Calculated properties

Crystal & Case & Theory & Remark & Result \\
\hline
C on Si's site with added H near the interface of nitrided SiO2 on the polar faces of 4H-SiC & 5.8 Å into 4H-SiC from interface 1, Si face (0001) of 4H-SiC against nitrided SiO2 & HSE06 hybrid DFT & one site in one model & total spin magnetisation in charge state -1 0.00 μB \\
interstitial Ga near the interface of amorphous Al2O3 on amorphous InGaZn4O7 & 4.7 Å into the amorphous Al2O3 from interface 1, bonded to 5 O at charge +3, bonded to 1 Al + 2 O at charge +1 & HSE06 hybrid DFT & one site in one model & total spin magnetisation in charge state +1 0.00 μB; shortest bond length of the Ga atom, to O, charge state +1 1.957 Å; Q(Ga) from IAO analysis, charge state +1 0.56 e \\
single-atom Au adsorbate on free-standing monolayer 2H-WSe2 at −2% biaxial strain & - & HSE06 hybrid DFT & such sites, shapes and spins missed their lab check & total spin magnetization for charge state +1 0.0 μB; separation between the Au atom and its closest neighbour, Se, for q = +1 2.72 Å; h_Au above the outer atomic plane (q = +1) 1.99 Å; Bader (QTAIM) charge of the Au atom, q = +1 0.25 e; total spin magnetization for charge state 0 1 μB; separation between the Au atom and its closest neighbour, Se, for q = 0 2.62 Å \\
Ge dangling bond (backed by two Ge and one Si) with added SH near the interface of SiO2 on relaxed Si0.25Ge0.75(001) & depth in Si0.25Ge0.75 = 0.5 Å, relative to interface 2 & HSE06 hybrid DFT & one site in one model; the passivant also bonds to other atoms; its depth differs with its charge & total spin magnetisation in charge state +2 0.00 μB \\